DFT results

[r²SCAN] tetragonal BaLa₂PtO₅ (P4/mbm, #127): maximum polar LO phonon wavenumber = 669 cm⁻¹
[r²SCAN] hexagonal Sr₅(AsO₄)₃Cl (P6₃/m, #176): maximum polar LO phonon wavenumber = 876 cm⁻¹
[r2SCAN+U+rVV10 and HSE06] triclinic AgCoF₆ (P1̄, #2): maximum polar LO phonon wavenumber = 725 cm⁻¹
[r²SCAN] triclinic Ca₅V₃O₁₂F (P1̄, #2): maximum polar LO phonon wavenumber = 937 cm⁻¹